DFT results

formula, space group, functional, conduction-band effective mass [m0]
rhombohedral InAlO3, R3m, PBE, 0.25